Simulation summary

Crystal	Symmetry	Functional	Result	lab value
ThOS	P4/nmm	r2SCAN meta-GGA	density 8.68 g/cm3; energy relative to competing phases -110 meV/atom; atomization energy per atom 7.27 eV per atom	density = 8.78 g/cm³ (PbFCl type, X-ray density)
perovskite BaZrS$_{3}$	-	r2SCAN meta-GGA	density 4.29 g/cm3; energy relative to competing phases -26 meV/atom; atomization energy per atom 5.46 eV per atom	-
Na$_{4}$RhH$_{4}$	I4/m	r²SCAN+rVV10	density 2.76 g/cm3; atomization energy per atom 2.44 eV per atom; total DOS at the Fermi energy 0.124 per eV per atom	-
BaI$_{2}$·H$_{2}$O	Pnma	r²SCAN+rVV10	density 4.62 g/cm3; energy relative to competing phases -14 meV/atom; atomization energy per atom 3.73 eV per atom	-
CaPtAl	Cmcm	r2SCAN meta-GGA	density 7.14 g/cm3; atomization energy per atom 4.76 eV per atom; total DOS at the Fermi energy 0.459 per eV per atom	-
Sr$_{4}$Ge$_{4}$SeS$_{7}$	P2$_{1}$	r²SCAN+rVV10	density 4.10 g/cm3; energy relative to competing phases 29 meV/atom; atomization energy per atom 4.42 eV per atom	-
SnIBr	P2$_{1}$/c	rev-vdW-DF2	density 5.18 g/cm3; energy relative to competing phases 20 meV/atom	-
Ta$_{3}$CAs$_{2}$	P6$_{3}$/mmc	DFT (PBEsol)	density 13.06 g/cm3; total DOS at the Fermi energy 0.21 per eV per atom	-
Tl$_{2}$ScInCl$_{6}$	Fm$\bar{3}$m	r2SCAN meta-GGA	density 4.07 g/cm3; atomization energy per atom 3.44 eV per atom	-
LiCrS2	P-3m1	r²SCAN+rVV10	density 3.30 g/cm3; energy relative to competing phases -81 meV/atom; atomization energy per atom 4.19 eV per atom	density = 3.26 g/cm³ (ordered NiAs type, X-ray density, X-ray diffraction)
tetragonal SiS$_{2}$	-	vdW-DF-cx	density 2.38 g/cm3; energy relative to competing phases -411 meV/atom	SiS2 (Ibam): density = 2.02 g/cm³ (298 K)
InSiTe$_{3}$	R$\bar{3}$	r²SCAN+rVV10	density 5.58 g/cm3; atomization energy per atom 3.29 eV per atom	-
Zr$_{3}$SiO$_{8}$	I$\bar{4}$2m	r2SCAN meta-GGA	density 5.53 g/cm3; energy relative to competing phases 47 meV/atom; atomization energy per atom 7.24 eV per atom	-
KW$_{3}$O$_{9}$	P6/mmm	r²SCAN+rVV10	density 6.83 g/cm3; energy relative to competing phases 6 meV/atom; atomization energy per atom 6.36 eV per atom; total DOS at the Fermi energy 0.10 per eV per atom	-
TlSbTe2	R-3m	r2SCAN meta-GGA	density 7.05 g/cm3; atomization energy per atom 2.54 eV per atom	density = 7.34 g/cm³ (X-ray density)
Sr4IrPt3P4	R3	r2SCAN meta-GGA	density 7.99 g/cm3; energy relative to competing phases 2 meV/atom; atomization energy per atom 4.97 eV per atom; total DOS at the Fermi energy 0.64 per eV per atom	-